Computed values

Calculations on tetragonal In3Ir in No. 136 with HSE yield a density of states within about 0.4 eV of the Fermi level of 0.209 states/eV per atom.
With HSE, we obtain for a V_Cd (q = 0) center (site 6 of 6) in trigonal Cd3STe2 in No. 156 (48-atom cell, chemical potentials of the pure elements) (remark: doubtful: it includes the strain energy of another functional's geometry) a defect formation energy of 3.75 eV.
With HSE, we obtain for a Cd_Ag center in tetragonal Al3AgAs2Te2 in No. 115 (site fraction 1/4) (remark: doubtful: it includes the strain energy of another functional's geometry) a substitution energy of 0.95 eV.
With GGA-PBEsol, we obtain for C substituting for N (site 3 of 3) in In2Al3N5 in I-4m2 (1 in 25) a calculated gap between filled and empty levels of 0.407 eV.
With SG4, we obtain for a Cu_Li center (13-fold site) in trigonal Li2Sb in No. 159 (site fraction 1/36) a calculated gap between filled and empty levels of 0.000 eV.
With vdW-DF2, we obtain for a Ga_Zn center in orthorhombic Zn2Au3Pd7 in No. 69 (site fraction 1/6) a density of states within about 0.4 eV of the Fermi level of 0.666 states/eV per atom.
With r²SCAN, we obtain for the (001) facet of tetragonal Cu3Ag4 in No. 139 (thickness t = 12.6 Å) a surface energy of 1.01 J/m².
With r²SCAN+rVV10, we obtain for the (100) facet of tetragonal NiCoCaSi2 in No. 119 (thickness t = 3.9 Å) (remark: doubtful) a density of states within about 0.2 eV of the Fermi level of 0.635 states/eV per atom.
With PET-OMat-S (machine-learned potential), we obtain for cubic In4Ag8Y3Ce in No. 221 a volume of 21.8 Å³ per atom.
Calculations on Cr substituting for Ni in inverse spinel NiFe2O4 in Imma (1 in 4) with EV93 (remark: doubtful: the moment doesn't fit the electron count, so bands are partly filled on this k-mesh) yield a net spin moment of the cell of 40.31 μB and a largest spin moment on one atom of 3.953 μB.
Calculations on a Fe_Ni center (site 1 of 2) in tetragonal Ni6CoTi in No. 123 (site fraction 1/24) with r²SCAN yield a density of states within about 0.4 eV of the Fermi level of 0.780 states/eV per atom, a spin polarisation near the Fermi level of -66.50 %, a net spin moment of the cell of 18.75 μB and a largest spin moment on one atom of 2.771 μB.
Calculations on a W_Cr center in tetragonal NiMn2Cr in No. 123 (site fraction 1/8) with r²SCAN (remark: doubtful) yield a density of states within about 0.4 eV of the Fermi level of 0.726 states/eV per atom, a net spin moment of the cell of 40.07 μB and a largest spin moment on one atom of 3.303 μB.
With r²SCAN, we obtain for the (10-11) facet of rhombohedral Ni7Ti6 in No. 166 (thickness t = 8.1 Å) a work function of 3.99 eV.
With GGA-PBEsol, we obtain for tetragonal Ga3B4P7 in No. 119 a bulk modulus of 124 GPa.
Calculations on a Pt_i (q = 0) center in tetragonal Au4Pt in No. 87 (supercell of 30 atoms) with r²SCAN+rVV10 yield a density of states within about 0.4 eV of the Fermi level of 0.376 states/eV per atom.
With PET-OMAD-S (machine-learned potential), we obtain for monoclinic Ti4HfC2N3 in No. 12 a bulk modulus of 250 GPa.
With HSE, we obtain for the (010) facet of orthorhombic Co2TaB4 in No. 71 (thickness t = 7.8 Å) a density of states within about 0.2 eV of the Fermi level of 0.243 states/eV per atom.
Calculations on a (001) film of ordered Sc0.5Al0.5N (film thickness ~8 Å, {100}-oriented with respect to the parent cubic axes) with GGA-PBEsol yield a calculated smallest direct gap of 0.702 eV.
Calculations on triclinic Sc7Mg7P2Se12 in No. 1 (long dopant–dopant distance) with r²SCAN (remark: doubtful: the reference from which the result counts may be unsound) yield an interaction energy of the pair (negative for attraction) of 0.053 eV.
Calculations on the (100) surface of CaAl2Se4 in I422 (3.7 Å film) with HSE yield an ionization potential of 6.55 eV.
With GGA-PBEsol, we obtain for rhombohedral La8As4PSe3 in No. 166 a density of states within about 0.4 eV of the Fermi level of 0.346 states/eV per atom.
Calculations on a Pb_Ag center (next to 5 Ag and 7 Au) in monoclinic Ag5Au7 in No. 12 (site fraction 1/15) with vdW-DF2 (remark: doubtful: it includes the strain energy of another functional's geometry) yield a substitution energy of 0.43 eV.
Calculations on a Ni_S center in monoclinic SO3 in No. 14 (site fraction 1/8) with LDA+U yield a net spin moment of the cell of 2 μB and a largest spin moment on one atom of 0.757 μB.
Calculations on As substituting for Sn in kesterite Cu2ZnSnSe4 in I-4 (1 in 5) with r²SCAN yield a substitution energy of 1.56 eV.
Calculations on tetragonal Ti6CON in No. 102 with optB86b-vdW yield a density of states within about 0.4 eV of the Fermi level of 0.544 states/eV per atom.
Calculations on tetragonal BiPd5Se in No. 123 with HSE yield a density of states within about 0.4 eV of the Fermi level of 0.454 states/eV per atom.
With LDA, we obtain for a P_i (q = 0) center in orthorhombic ordered In0.875Ga0.125P0.5As0.5 in No. 25 (supercell of 32 atoms) (remark: doubtful: the moment doesn't fit the electron count, so bands are partly filled on this k-mesh) a net spin moment of the cell of 0.500 μB and a largest spin moment on one atom of 0.179 μB.
Calculations on V2W in I4/mmm with r²SCAN yield a lattice constant a of 3.053 Å and a lattice constant c of 9.076 Å.
With HSE, we obtain for the (11-20) facet of hexagonal SnNiMn in No. 194 (thickness t = 8.6 Å) a work function of 4.40 eV.
With BEEF-vdW, we obtain for monoclinic AlGa2Fe6 in No. 12 a density of states within about 0.4 eV of the Fermi level of 0.639 states/eV per atom, a spin polarisation near the Fermi level of -34.87 % and a largest spin moment on one atom of 2.395 μB.
With r²SCAN, we obtain for the (110) facet of orthorhombic AuURbTe3 in No. 63 (thickness t = 4.2 Å) a net moment of 0.33 μB per atom.
With GGA-PBEsol, we obtain for tetragonal Cu3MnTi8 in No. 123 a density of states within about 0.4 eV of the Fermi level of 0.992 states/eV per atom.